First-principles data

| Crystal | Space group | Functional | Result |
|---|---|---|---|
| Sr$_2$AgZn$_3$Si$_4$ | P$\bar{4}$m2 | r2SCAN | bare intraband plasma frequency ħω_p 4.52 eV; minimum unscreened plasma energy over polarizations 2.24 eV; lowest bulk plasmon energy 13.76 eV; solar absorptance at zero transmittance 45 %; visible transmittance T$_{vis}$ at a film thickness of 10 nm 27 %; width of the energy range where the principal components of Re ε differ in sign 0.00 eV |
| HfFe$_2$P$_2$ | I4/mmm | r2SCAN | bare intraband plasma frequency ħω_p 4.26 eV; minimum unscreened plasma energy over polarizations 3.79 eV; lowest bulk plasmon energy 22.19 eV; solar absorptance at zero transmittance 48 %; visible transmittance T$_{vis}$ at a film thickness of 10 nm 31 %; width of the energy range where the principal components of Re ε differ in sign 0.00 eV |
| ZrNb$_2$Al | P4/mmm | r2SCAN | bare intraband plasma frequency ħω_p 4.38 eV; minimum unscreened plasma energy over polarizations 3.88 eV; lowest bulk plasmon energy 17.91 eV; −ε′/ε″ (633 nm) 0.00; solar absorptance at zero transmittance 38 %; visible transmittance T$_{vis}$ at a film thickness of 10 nm 16 % |
| Zr$_6$RuN$_4$ | Cmcm | r2SCAN | bare intraband plasma frequency ħω_p 3.51 eV; minimum unscreened plasma energy over polarizations 2.40 eV; lowest bulk plasmon energy 15.70 eV; −ε′/ε″ (633 nm) 0.37; solar absorptance at zero transmittance 40 %; visible transmittance T$_{vis}$ at a film thickness of 10 nm 30 % |